Calculated properties

1. monoclinic C12H10Cl2N2S2 (space group Cc): r2SCAN+rVV10 ΔHf -0.1 eV per atom
2. K3Na(NO3)2 (space group P-3m1): r2SCAN meta-GGA ΔHf -1.1 eV per atom
3. orthorhombic NH4CsF2 (space group Pnma): r2SCAN meta-GGA ΔHf -1.4 eV per atom
4. tetragonal Pt3MgY2Ge4 (space group P-4m2): r2SCAN meta-GGA ΔHf -0.9 eV per atom
5. monoclinic Zr2Hf2C3 (space group C2/m): r2SCAN meta-GGA ΔHf -0.9 eV per atom
6. tetragonal Al4Zn3AuLa2 (space group P-4m2): r2SCAN meta-GGA ΔHf -0.6 eV per atom
7. Ba6IrO (space group P-31m): r2SCAN+rVV10 ΔHf -0.7 eV per atom
8. orthorhombic TaFrB2O6 (space group Pmn2_1): r2SCAN meta-GGA ΔHf -2.8 eV per atom
9. monoclinic NbBaTl2Cl8 (space group P2/m): r2SCAN+rVV10 ΔHf -1.8 eV per atom
10. rhombohedral ordered Sn0.25Ge0.75Br2 (space group R-3m): r2SCAN+rVV10 ΔHf -0.6 eV per atom
11. orthorhombic SnCuBaSb (space group Cmcm): r2SCAN+rVV10 ΔHf -0.6 eV per atom
12. orthorhombic AuAg5Mg2 (space group Pbam): r2SCAN meta-GGA ΔHf -0.2 eV per atom
13. monoclinic Ga3ZnY (space group C2): r2SCAN meta-GGA ΔHf -0.5 eV per atom
14. monoclinic InNa2RbBr4 (space group P2/m): r2SCAN+rVV10 ΔHf -1.5 eV per atom
15. orthorhombic PtCoLa2Ge4 (space group Amm2): r2SCAN meta-GGA ΔHf -0.8 eV per atom
16. Ca2AuZn3Ge4 (space group P-4m2): r2SCAN meta-GGA ΔHf -0.4 eV per atom
17. triclinic HgK (space group P-1): r2SCAN meta-GGA ΔHf -0.3 eV per atom; vs experimental value: formation enthalpy -56.1 kJ/mol
18. Zr20Sn13 (space group P2/m): r2SCAN meta-GGA ΔHf -0.6 eV per atom
19. monoclinic PaSc2K3Te6 (space group C2/m): r2SCAN+rVV10 ΔHf -1.4 eV per atom
20. monoclinic Au6Pd2Ta (space group C2/m): r2SCAN meta-GGA ΔHf -0.1 eV per atom
21. tetragonal SnCuAg2Te4 (space group I-42m): r2SCAN+rVV10 ΔHf -0.1 eV per atom
22. Na2AgZrF8 (space group Cmmm): r2SCAN meta-GGA ΔHf -3.0 eV per atom
23. tetragonal AlGa2Ti (space group I4/mmm): r2SCAN meta-GGA ΔHf -0.4 eV per atom
24. tetragonal Al5NiCa (space group P4/mmm): r2SCAN meta-GGA ΔHf -0.3 eV per atom
25. kappa-Mo4Zr9S: r2SCAN meta-GGA ΔHf -0.3 eV per atom
26. orthorhombic HfCoTe2 (space group Cmce): r2SCAN+rVV10 ΔHf -0.6 eV per atom
27. Pt8GeSi2 (space group C2/m): r2SCAN meta-GGA ΔHf -0.5 eV per atom
28. VCo9Al2 (space group P4/mmm): r2SCAN meta-GGA ΔHf -0.1 eV per atom
29. hexagonal In3AuPd2Mg3 (space group P-62m): r2SCAN meta-GGA ΔHf -0.5 eV per atom
30. monoclinic GaNa5Ge2 (space group P2_1/m): r2SCAN meta-GGA ΔHf -0.2 eV per atom
31. monoclinic W2TiCsO8 (space group C2/m): r2SCAN+U ΔHf -2.5 eV per atom
32. monoclinic FrIBr6 (space group C2/m): r2SCAN+rVV10 ΔHf -0.5 eV per atom